[DFT (PBEsol)] rutile-phase TiO2 with 4 substitutional Si on the Ti sublattice per 8-formula-unit supercell, Cm (No. 8), one SQS, σ_ij = 0, ideal rutile frame with a ≤ b (remark: the same calculation in PBEsol on the r2SCAN+rVV10 structure missed its lab check): ε_∞,aa = 5.27, b-axis optical permittivity = 5.27, optical permittivity ε_∞ along c = 6.18
[DFT (PBEsol)] rock-salt-structured MgO with Mg-site Ca substitution (1 in 16 f.u.), stress-free, space group Im-3m, pseudocubic axes a ≤ b ≤ c (remark: the same calculation in PBEsol on the r2SCAN+rVV10 structure missed its lab check): ε_∞,aa = 3.26, b-axis optical permittivity = 3.26, optical permittivity ε_∞ along c = 3.26
[DFT-LDA] RP-phase Ba3Sn2O7, zero-stress I4/mmm geometry, axes as in the high-symmetry RP parent cell, a ≤ b (remark: the same calculation in PBEsol on the r2SCAN+rVV10 structure missed its lab check): ε_∞,aa = 4.48, b-axis optical permittivity = 4.48, optical permittivity ε_∞ along c = 4.56
[PBEsol on r2SCAN+rVV10 geometries] perovskite SrTiO3 with 3 Sr replaced by Ba in a supercell of 4 formula units, lowest arrangement found, (001) film at 0% biaxial strain, space group Pm, pseudocubic axes a ≤ b (remark: this method missed its lab check; for one orientation of the dopants): ε_∞,aa = 6.03, b-axis optical permittivity = 6.03, optical permittivity ε_∞ along c = 6.05
[DFT (PBEsol)] RP-phase Sr2HfO4, zero-stress P42/ncm geometry, axes as in the high-symmetry RP parent cell, a ≤ b (remark: the same calculation in PBEsol on the r2SCAN+rVV10 structure missed its lab check): ε_∞,aa = 4.09, b-axis optical permittivity = 4.09, optical permittivity ε_∞ along c = 4.07
[DFT-LDA] rutile-phase TiO2 with 1 substitutional Sn on the Ti sublattice per 8-formula-unit supercell, (110) film coherently strained to IrO2, space group P1, ideal rutile axes with a ≤ b (remark: the same calculation in PBEsol on the r2SCAN+rVV10 structure missed its lab check): ε_∞,aa = 7.11, b-axis optical permittivity = 7.10, optical permittivity ε_∞ along c = 7.85
[DFT-LDA] TiO2 (anatase, 8 f.u. cell, 1 Sn in place of Ti), SG P-42m, σ_ij = 0, ideal anatase axes, a ≤ b (remark: the same calculation in PBEsol on the r2SCAN+rVV10 structure missed its lab check): ε_∞,aa = 6.40, b-axis optical permittivity = 6.40, optical permittivity ε_∞ along c = 5.93
[DFT-LDA] perovskite phase of SrTiO3, (001)-oriented film under -3% biaxial strain, space group I4cm, pseudocubic setting with a ≤ b (remark: the same calculation in PBEsol on the r2SCAN+rVV10 structure missed its lab check): ε_∞,aa = 6.26, b-axis optical permittivity = 6.26, optical permittivity ε_∞ along c = 5.72
[PBEsol on r2SCAN+rVV10 geometries] B1-MgO/B1-BeO (001) superlattice, 5/1 periodicity in cation planes, mechanically free, P21 space group, pseudocubic axes chosen so that a ≤ b (remark: this method missed its lab check; functionals give different space groups): ε_∞,aa = 3.15, b-axis optical permittivity = 3.16, optical permittivity ε_∞ along c = 3.21
[DFT-LDA] perovskite SrTiO3 with 1 substitutional Al_Ti and 1 interstitial H in 4 formula units, most stable configuration found, fully relaxed, P1 symmetry, pseudocubic a ≤ b ≤ c (remark: the same calculation in PBEsol on the r2SCAN+rVV10 structure missed its lab check): ε_∞,aa = 5.27, b-axis optical permittivity = 5.49, optical permittivity ε_∞ along c = 5.25
[DFT-LDA] perovskite BaTiO3 with 7 Zr for Ti in 8 formula units, one quasi-random cell, stress-free, space group R-3, pseudocubic axes a ≤ b ≤ c (remark: the same calculation in PBEsol on the r2SCAN+rVV10 structure missed its lab check): ε_∞,aa = 5.10, b-axis optical permittivity = 5.10, optical permittivity ε_∞ along c = 5.10
[PBEsol on r2SCAN+rVV10 geometries] perovskite-type SrHfO3 in which lanthanum replaces 1 of the strontium atoms and nitrogen replaces 1 of the oxygen atoms in 8 formula units, lowest-energy configuration found, zero stress, space group Pm, pseudocubic axes with a ≤ b ≤ c (remark: this method missed its lab check): ε_∞,aa = 4.64, b-axis optical permittivity = 4.63, optical permittivity ε_∞ along c = 4.71
[DFT-LDA] rutile TiO2, (001) film at -3% biaxial strain, space group P42/mnm, the ideal rutile cell's axes a ≤ b (remark: the same calculation in PBEsol on the r2SCAN+rVV10 structure missed its lab check): ε_∞,aa = 7.72, b-axis optical permittivity = 7.72, optical permittivity ε_∞ along c = 8.67
[DFT (PBEsol)] perovskite SrTiO3 with 3 Sr replaced by Ba in a supercell of 4 formula units, lowest arrangement found, (001) film clamped to the lattice of SrMoO3, space group Pm, pseudocubic axes a ≤ b (remark: the same calculation in PBEsol on the r2SCAN+rVV10 structure missed its lab check; for one orientation of the dopants): ε_∞,aa = 6.14, b-axis optical permittivity = 6.14, optical permittivity ε_∞ along c = 5.92
[DFT (PBEsol)] perovskite phase of SrZrO3, (001)-oriented film under +3% biaxial strain, Pnma phase, pseudocubic axes with a ≤ b (remark: the same calculation in PBEsol on the r2SCAN+rVV10 structure missed its lab check): ε_∞,aa = 4.70, b-axis optical permittivity = 4.70, optical permittivity ε_∞ along c = 4.64
[DFT-LDA] anatase TiO2 with 4 interstitial H and 1 Ti vacancy in 8 formula units, stress-free P1 structure, lowest-energy arrangement identified, parent anatase axes, a ≤ b (remark: the same calculation in PBEsol on the r2SCAN+rVV10 structure missed its lab check): ε_∞,aa = 6.46, b-axis optical permittivity = 6.02, optical permittivity ε_∞ along c = 5.33
[PBEsol on r2SCAN+rVV10 geometries] anatase-phase TiO2 with 2 Ti replaced by In and 2 O replaced by F in a cell of 8 formula units, lowest-energy config. found, stress = 0, SG P-421m, ideal anatase axes, a ≤ b (remark: this method missed its lab check): ε_∞,aa = 5.57, b-axis optical permittivity = 5.57, optical permittivity ε_∞ along c = 5.52
[DFT (PBEsol)] MgO (rock salt), (001)-oriented film under +2% biaxial strain, space group I4/mmm, pseudocubic setting with a ≤ b (remark: the same calculation in PBEsol on the r2SCAN+rVV10 structure missed its lab check): ε_∞,aa = 3.24, b-axis optical permittivity = 3.24, optical permittivity ε_∞ along c = 3.16
[DFT (PBEsol)] coherent rutile TiO2/ZrO2 multilayer with periodic (100) stacking, period of 3 + 1 cation planes, relaxed to zero stress, P2, referred to the parent rutile axes (remark: the same calculation in PBEsol on the r2SCAN+rVV10 structure missed its lab check): ε_∞,aa = 6.48, b-axis optical permittivity = 6.54, optical permittivity ε_∞ along c = 7.11
[PBEsol on r2SCAN+rVV10 geometries] rutile TiO2 with 2 Sc for Ti and 2 F for O in 8 formula units, lowest arrangement found, stress-free, space group P1, the ideal rutile cell's axes a ≤ b (remark: this method missed its lab check): ε_∞,aa = 5.80, b-axis optical permittivity = 5.78, optical permittivity ε_∞ along c = 6.63
[PBEsol on r2SCAN+rVV10 geometries] rock-salt-structured MgO with Mg-site Ba substitution (1 in 16 f.u.), stress-free, space group Im-3m, pseudocubic axes a ≤ b ≤ c (remark: this method missed its lab check): ε_∞,aa = 3.39, b-axis optical permittivity = 3.39, optical permittivity ε_∞ along c = 3.39
[PBEsol on r2SCAN+rVV10 geometries] Mg/Nb-substituted SrHfO3 in the perovskite structure (1 Hf-site Mg and 2 Hf-site Nb per 8 f.u.), most stable configuration found, fully relaxed, P-1 symmetry, pseudocubic a ≤ b ≤ c (remark: this method missed its lab check): ε_∞,aa = 4.61, b-axis optical permittivity = 4.58, optical permittivity ε_∞ along c = 4.60
[DFT (PBEsol)] perovskite phase of NdInO3, Pnma phase, no external stress, a ≤ b ≤ c in pseudocubic notation (remark: the same calculation in PBEsol on the r2SCAN+rVV10 structure missed its lab check): ε_∞,aa = 4.70, b-axis optical permittivity = 4.94, optical permittivity ε_∞ along c = 4.94
[DFT-LDA] rutile TiO2 supercell (8 formula units) with 1 Sc and 1 Sb substituting for Ti atoms, lowest-energy config. found, stress = 0, SG C2/m, ideal rutile axes a ≤ b (remark: the same calculation in PBEsol on the r2SCAN+rVV10 structure missed its lab check): ε_∞,aa = 6.37, b-axis optical permittivity = 6.37, optical permittivity ε_∞ along c = 7.25